Task: estimate the HSE06 hybrid DFT result for the Cu1 Ge2 La1 Ni1 (100) surface (space group #129) (8.4-Å-thick slab).
Answer: DOS near EF (about ±0.2 eV) 0.451 states/eV per atom

Q: What does r2SCAN+rVV10 give for Mo substituting for Cd in Cu2CdSnTe4 (space group I-42m) (1 in 4)?
A: The ΔE_sub is 2.52 eV.